Calculated properties

Al on Ga's site next to a vacancy of Ga in InGaZnO4 (P2/m) (Ga and Zn ordered in rows, charge -3, C1 symmetry, atom: the defect's Al, with 5 O as neighbours) was studied in r²SCAN, where its on-site IFC along the stiffest principal axis (rest of the lattice fixed) equals 31.8 eV/Å², its on-site IFC (intermediate axis, other atoms fixed) equals 22.7 eV/Å² and its on-site force constant along the softest direction (all other atoms fixed) equals 11.6 eV/Å². Within r²SCAN, the H_i–Ga_Al complex in θ-alumina (C2/m) (charge +1, C1 symmetry, atom: the defect's H, with 2 O as neighbours) is found to have an on-site IFC along the stiffest principal axis (rest of the lattice fixed) of 10.4 eV/Å², an on-site IFC (intermediate axis, other atoms fixed) of 7.34 eV/Å², an on-site force constant along the softest direction (all other atoms fixed) of 7.23 eV/Å² and a decrease in harmonic zero-point energy on replacing hydrogen with deuterium of 79 meV. Within r²SCAN, the N_O–N_O complex in rutile germanium dioxide (charge +2, C1 symmetry, atom: one of the defect's two N, with 1 N and 2 Ge as neighbours) is found to have an on-site IFC along the stiffest principal axis (rest of the lattice fixed) of 75.8 eV/Å², an on-site IFC (intermediate axis, other atoms fixed) of 25.6 eV/Å² and an on-site force constant along the softest direction (all other atoms fixed) of 11.3 eV/Å². Within r²SCAN, B on Al's site next to interstitial N in wurtzite AlN (P63mc) (charge +1, Cs symmetry, atom: the defect's B, with 4 N as neighbours) (remark: the ground state's spin is unsure) is found to have an on-site IFC along the stiffest principal axis (rest of the lattice fixed) of 20.1 eV/Å², an on-site IFC (intermediate axis, other atoms fixed) of 18.2 eV/Å² and an on-site force constant along the softest direction (all other atoms fixed) of 17.3 eV/Å². The Li_i–Be_Ga complex in β-gallium oxide (C2/m) (charge 0, at a 4-fold site of Ga, Cs symmetry, atom: the defect's Li, with 4 O, 1 Ga and 1 Be as neighbours) was studied in r²SCAN, where its on-site IFC along the stiffest principal axis (rest of the lattice fixed) equals 15.9 eV/Å², its on-site IFC (intermediate axis, other atoms fixed) equals 5.27 eV/Å² and its on-site force constant along the softest direction (all other atoms fixed) equals 3.09 eV/Å². Within r²SCAN, the point defect Mg_Hf in HfZrO4 (HZO) (Pc) (polar orthorhombic phase, Hf and Zr in alternate (001) planes, charge -2, C1 symmetry, atom: the defect's Mg, with 7 O as neighbours) is found to have an on-site IFC along the stiffest principal axis (rest of the lattice fixed) of 8.62 eV/Å², an on-site IFC (intermediate axis, other atoms fixed) of 6.63 eV/Å² and an on-site force constant along the softest direction (all other atoms fixed) of 5.59 eV/Å². The Te_Sb–Si_Sb complex in zinc-blende gallium antimonide (charge 0, Cs symmetry, atom: the defect's Si, with 4 Ga as neighbours) was studied in r²SCAN, where its on-site IFC along the stiffest principal axis (rest of the lattice fixed) equals 11.1 eV/Å², its on-site IFC (intermediate axis, other atoms fixed) equals 11.0 eV/Å² and its on-site force constant along the softest direction (all other atoms fixed) equals 10.0 eV/Å². Ag on Zn's site next to N on O's site in wurtzite ZnO (P63mc) (charge +2, C1 but nearly Cs symmetry, atom: the defect's N, with 1 O, 1 Zn and 1 Ag as neighbours) was studied in r²SCAN, where its on-site IFC along the stiffest principal axis (rest of the lattice fixed) equals 50.8 eV/Å², its on-site IFC (intermediate axis, other atoms fixed) equals 11.9 eV/Å² and its on-site force constant along the softest direction (all other atoms fixed) equals 1.79 eV/Å². Within r²SCAN, Zr on La's site next to interstitial O in hexagonal La2O3 (P-3m1) (charge +2, at a 6-fold site of O, C1 symmetry, atom: the defect's O, with 1 O, 1 Zr and 3 La as neighbours) is found to have an on-site IFC along the stiffest principal axis (rest of the lattice fixed) of 30.1 eV/Å², an on-site IFC (intermediate axis, other atoms fixed) of 9.85 eV/Å² and an on-site force constant along the softest direction (all other atoms fixed) of 1.53 eV/Å². Within r²SCAN, O on C's site next to interstitial F in 4H-SiC (P63mc) (4H polytype, charge 0, Cs symmetry, atom: the defect's O, with 2 Si as neighbours) (remark: may depend on the cell's size and k-points) is found to have an on-site IFC along the stiffest principal axis (rest of the lattice fixed) of 52.0 eV/Å², an on-site IFC (intermediate axis, other atoms fixed) of 18.4 eV/Å² and an on-site force constant along the softest direction (all other atoms fixed) of 5.76 eV/Å². The B_Ga–B_Ga complex in wurtzite gallium nitride (P63mc) (charge +1, C1 symmetry, atom: the defect's B with the longer distance to its nearest N, with 4 N as neighbours) was studied in r²SCAN (remark: further local modes may be missing), where its on-site IFC along the stiffest principal axis (rest of the lattice fixed) equals 19.7 eV/Å², its on-site IFC (intermediate axis, other atoms fixed) equals 16.5 eV/Å² and its on-site force constant along the softest direction (all other atoms fixed) equals 14.5 eV/Å². The Hf_Y–Al_Y complex in bixbyite yttrium oxide (charge +1, C1 symmetry, atom: the defect's Al, with 4 O as neighbours) was studied in r²SCAN (remark: the structure may be metastable in r2SCAN), where its on-site IFC along the stiffest principal axis (rest of the lattice fixed) equals 23.1 eV/Å², its on-site IFC (intermediate axis, other atoms fixed) equals 19.9 eV/Å² and its on-site force constant along the softest direction (all other atoms fixed) equals 13.2 eV/Å².